DFT results

r2SCAN with HSE06 band edges gives a vanadium atom occupying an Y lattice site in Y2SrO4 (Fd-3m) (in the growth that favours it most) a defect formation enthalpy with the Fermi energy at midgap of 0.81 eV. r2SCAN with HSE06 band edges predicts that an Al atom occupying a Si lattice site (Al_{Si}) in fresnoite (TiBa2Si2O8) (in the growth that favours it most) has a defect formation enthalpy with the Fermi energy at midgap of 0.62 eV. r2SCAN with HSE06 band edges predicts that Al on Ti's site in BaTi4O9 (Pmmn) (site 4e at 0.25 0.54 0.69, in the growth that favours it most) (remark: further charges may be stable) has a defect formation enthalpy with the Fermi energy at midgap of 0.75 eV. r2SCAN with HSE06 band edges predicts that a Mg atom occupying an In lattice site (Mg_{In}) in GaInZnO4 (Cmcm) (in the growth that favours it most) (remark: further charges may be stable) has a defect formation enthalpy with the Fermi energy at midgap of 1.09 eV. r2SCAN with HSE06 band edges gives a Cl atom occupying an O lattice site (Cl_{O}) in V2ZnO6 (Pbcn) (site 8d at 0.08 0.12 0.6, in the growth that favours it most) (remark: further charges may be stable) a defect formation enthalpy with the Fermi energy at midgap of 1.29 eV. r2SCAN with HSE06 band edges predicts that a Sb atom occupying a W lattice site (Sb_{W}) in WO3 (P21/c) (in the growth that favours it most) has a defect formation enthalpy with the Fermi energy at midgap of 1.55 eV. r2SCAN with HSE06 band edges gives a vanadium atom occupying a Ti lattice site in Ti2Bi2O7 (C2/m) (in the growth that favours it most) a defect formation enthalpy with the Fermi energy at midgap of -0.19 eV. r2SCAN+rVV10 with HSE06 band edges gives a Mn atom occupying a Cu lattice site (Mn_{Cu}) in MoCu2Se4 (P-42m) (in the growth that favours it most) a defect formation enthalpy with the Fermi energy at midgap of 1.21 eV.